Computed values

Task: estimate the DFT-r2SCAN result for Zr<sub>2</sub>Se [P6<sub>3</sub>/mmc, hexagonal].
Answer: lowest Γ-point phonon frequency excluding acoustic modes (imaginary reported as negative) 82.04 cm^-1

Task: estimate the DFT-HSE06 result for Zn4SSeTe2 [Cm] (-3% uniaxial strain along [010]).
Answer: lowest Γ-point phonon frequency excluding acoustic modes (imaginary reported as negative) 49.76 cm^-1

Task: estimate the DFT-HSE06 result for VW2 [I4/mmm] (+3% shear strain between [001] and [110]).
Answer: lowest Γ-point phonon frequency excluding acoustic modes (imaginary reported as negative) 161.5 cm^-1

Q: What does DFT-HSE06 give for In<sub>2</sub>Ga<sub>4</sub>NP<sub>4</sub>As [P1, triclinic] ((100) in-plane biaxial strain of -0.5%)?
A: The lowest Γ-point phonon frequency excluding acoustic modes (imaginary reported as negative) is 69.70 cm^-1.

Task: estimate the HSE06+D3(BJ) result for 2H-niobium(IV) sulfide [P6<sub>3</sub>/mmc, hexagonal] (uniaxial strain ∥ [11-20]: +2%).
Answer: lowest Γ-point phonon frequency excluding acoustic modes (imaginary reported as negative) 44.62 cm^-1

Task: estimate the DFT-PBEsol result for caesium tetrachloropalladate(II) [P4/mmm, tetragonal].
Answer: lowest Γ-point phonon frequency excluding acoustic modes (imaginary reported as negative) 55.43 cm^-1 and lattice thermal conductivity in the c direction at 300 K 0.623 W/m-K

Task: estimate the DFT-PBEsol result for TaNb<sub>2</sub>Mo<sub>2</sub>Rh [I4mm, tetragonal] (at p = 4 GPa).
Answer: lowest Γ-point phonon frequency excluding acoustic modes (imaginary reported as negative) 75.47 cm^-1

Q: What does rVV10 give for HfZrS<sub>3</sub>Se [Pm, monoclinic]?
A: The lowest Γ-point phonon frequency excluding acoustic modes (imaginary reported as negative) is 58.99 cm^-1.

Q: What does rVV10 give for Sn<sub>2</sub>S<sub>3</sub>Se [Pm, monoclinic]?
A: The lowest Γ-point phonon frequency excluding acoustic modes (imaginary reported as negative) is 63.74 cm^-1.

Q: What does DFT-r2SCAN give for BaPdAs<sub>2</sub> [Cmcm, orthorhombic] (at the lattice parameters of BaPdSb<sub>2</sub>)?
A: The lowest Γ-point phonon frequency excluding acoustic modes (imaginary reported as negative) is -124.0 cm^-1.

Task: estimate the DFT-r2SCAN result for M'-gadolinium orthotantalate.
Answer: lowest Γ-point phonon frequency excluding acoustic modes (imaginary reported as negative) 106.5 cm^-1

Q: What does PET-OMat-S (machine-learned potential) give for Ba<sub>3</sub>SrTa<sub>2</sub>O<sub>9</sub> [P-3m1, trigonal] (+2.4% biaxial (10-10) strain at constant perpendicular cell length)?
A: The lowest Γ-point phonon frequency excluding acoustic modes (imaginary reported as negative) is -79.68 cm^-1.

Q: What does DFT-r2SCAN give for CsRb<sub>2</sub>KH<sub>4</sub> [P4/mmm, tetragonal] ((001) in-plane biaxial strain of -3%)?
A: The lowest Γ-point phonon frequency excluding acoustic modes (imaginary reported as negative) is 33.21 cm^-1.

Q: What does DFT-r2SCAN give for LaIrCo<sub>2</sub> [C2/m, monoclinic]?
A: The lowest Γ-point phonon frequency excluding acoustic modes (imaginary reported as negative) is 67.76 cm^-1.

Task: estimate the DFT-PBEsol result for CdBe<sub>3</sub>S<sub>3</sub>Se [Pmm2, orthorhombic].
Answer: lowest Γ-point phonon frequency excluding acoustic modes (imaginary reported as negative) 65.34 cm^-1

Task: estimate the DFT-PBEsol result for TiTaCr4 [F-43m].
Answer: lowest Γ-point phonon frequency excluding acoustic modes (imaginary reported as negative) 177.0 cm^-1